Calculated properties

We ran PBEsol on KNOF2(100) surface (Pnma, no. 62) (3.4 Å thick film) and found that its specific surface energy is 0.15 J/m2. When a neutral Pt vacancy defect (site 3 of 3) in La4Pt3Zn (Pmm2, no. 25) (32-atom supercell) is calculated with SOGGA, the mean density of states in a window of roughly ±0.4 eV centred on E_F is 0.866 states/eV per atom.